DFT results

FePt3Ga (space group C2/c); PBEsol; density of states within about 0.2 eV of the Fermi energy: 0.553 states/eV per atom; spin polarization near the Fermi level: -25.19 %; maximum site-projected spin moment: 3.047 μ_B
V2Sn (space group I4/mmm), (101) facet, 12.1 Å film; LDA (remark: doubtful: it includes the strain energy of another functional's geometry); γ_surf: 2.23 J/m²
Co2Pd2Ni (space group R3m), (11-20) surface, 3.9 Å film; r2SCAN; work function Φ: 4.48 eV
HfTaPd6 (space group P6_3/mmc), neutral carbon at an interstitial site, 32-atom cell, from the pure elements; HSE06 (remark: doubtful: it includes the strain energy of another functional's geometry); formation energy: 2.18 eV
Fe2Ir (space group C2/m), (110) facet, 7.9 Å film; PBEsol; γ_surf: 3.20 J/m²
Mo3Rh5 (space group Amm2), neutral molybdenum monovacancy (site 3 of 3), 32-atom cell, Mo-rich; HSE06 (remark: doubtful: it includes the strain energy of another functional's geometry); formation energy: 2.74 eV
discandium trisulfide (space group Fddd), (001) facet, 16.4 Å film; HSE06; mean distance to the closest neighbouring atom: 2.515 Å; height difference between the highest and lowest nuclei in the film: 14.69 Å; separation of the closest pair of atoms: 2.432 Å
Cu2SiSe3 (space group Imm2), neutral selenium monovacancy (next to 3 Cu and 1 Si), 30-atom cell, from the pure elements; HSE06 (remark: doubtful: it includes the strain energy of another functional's geometry); formation energy: 2.18 eV
KScSe2 (space group P-3m1); HSE06; formation energy: -1.81 eV/atom
Pb4SnSe2Te3 (space group Imm2); r²SCAN+rVV10 (remark: doubtful: it includes the strain energy of another functional's geometry); formation energy: -0.50 eV/atom
Yb4H4Br3Cl (space group I4mm); TPSS (remark: doubtful: it includes the strain energy of another functional's geometry); formation energy: -1.57 eV/atom
SrPd2Si2 (space group I4/mmm), (100) facet, 8.5 Å film; PBEsol; work function Φ: 3.85 eV
Mg4Ag2InGaS8 (space group Amm2); HSE06; computed electronic band gap: 3.10 eV
RbSb2Se4 (space group P-1); TASK; computed largest eigenvalue gap in the neighborhood of the Fermi level: 1.879 eV; computed HOMO-LUMO energy gap ΔEHL: 1.879 eV
Mn3FeAl4 (space group P4/mmm), Zn substituting for Fe, 1 in 4; r2SCAN (remark: doubtful: the cell isn't fully relaxed); density of states within about 0.4 eV of the Fermi energy: 0.530 states/eV per atom; spin polarization near the Fermi level: -37.26 %; total spin moment ms of the cell: 37.12 μ_B; maximum site-projected spin moment: 2.906 μ_B
Al3P2Sb (space group Imm2), neutral P vacancy, 54-atom cell; PBEsol (remark: doubtful); total spin moment ms of the cell: 0.240 μ_B; maximum site-projected spin moment: 0.026 μ_B